At the r2SCAN+DMFT at 600 K with a fixed double counting, paramagnetic level, Co₂CuGe₂ in Pmma (double counting: fixed, kelvin: 600) shows a charge gap of the paramagnetic DMFT solution of 0.0 eV, a DMFT mass enhancement of 1.37 and a largest long-time local moment (z component, paramagnetic DMFT) of 0.21 Bohr magnetons.
At the r2SCAN+rVV10 with HSE06 band edges level, Fm-3m Au(110) on P-4m2 AlInP2(100) [zincblende (110)] (remark: this method failed a lab check: a barrier's change between two metals on one substrate) shows a barrier height Φ_Bn of 1.08 eV and a barrier height Φ_Bp of 1.11 eV.
According to r2SCAN+rVV10, cubic Au(111)/tetragonal Ca₄Bi₂O(001), fit 2 has a shortest nearest-neighbor distance across the interface of 2.81 angstrom and an interface dipole potential of 1.89 eV.
According to r2SCAN+rVV10, hexagonal AuSn(101̄0)/monoclinic SrAl₄O₇(100) has a shortest nearest-neighbor distance across the interface of 2.28 angstrom and an interface dipole potential of 0.968 eV.
According to r2SCAN+rVV10, monoclinic As₂Te₃(001)/rhombohedral SmSI(0001) has an ideal work of separation of 0.209 J/m^2, a shortest nearest-neighbor distance across the interface of 3.60 angstrom and an interface dipole potential of 0.203 eV.
At the r2SCAN+rVV10 level, cubic GaP(111)A/rhombohedral YOF(0001), fit 2 shows an ideal work of separation of 0.671 J/m^2, a shortest nearest-neighbor distance across the interface of 2.17 angstrom and an interface dipole potential of 0.793 eV.
According to r2SCAN+rVV10 with HSE06 band edges, the 2D heterostructure GeS/HfSe₃ (remark: this method failed a lab check: barrier for holes) has a valence band step from GeS to HfSe₃ of -0.197 eV.
At the r2SCAN+rVV10 level, cubic SrSe(100)/tetragonal Cu₂ZnSiTe₄(001) shows an ideal work of separation of 0.637 J/m^2, a shortest nearest-neighbor distance across the interface of 2.41 angstrom and an interface dipole potential of -0.996 eV.